Simulation summary

a-Hf0.5Zr0.5O2/a-SiO2 interface with a nearby oxygen vacancy, 5.6 Å into the amorphous Hf0.5Zr0.5O2 from interface 1, at a site bonded to 3 Zr by HSE06 (remark: one site in one model; the glass itself may hold the carrier; this method missed its lab check; includes rebonding) → vertical charge transition level above the VBM of amorphous Hf0.5Zr0.5O2 (charge +1 → 0) 5.31 eV, reorganisation energy released in charge state 0 after vertical charge transition from +1 0.95 eV, vertical charge transition level above the VBM of amorphous Hf0.5Zr0.5O2 (charge 0 → +1) 3.37 eV, reorganisation energy released in charge state +1 after vertical charge transition from 0 0.99 eV, mass-weighted displacement ΔQ between charge states +1 and 0 15.8 amu^½ Å